Computed values

| Crystal | Symmetry | Case | Theory | Mean C–Hf distance (defect C to 4 Hf neighbours) [Å] |
|---|---|---|---|---|
| monoclinic HfO2 | P21/c | C on O's site next to S on O's site, charge -2, at a 4-fold site of O and a 3-fold site of O, C1 symmetry | PBEsol at r2SCAN's lattice | 2.122 |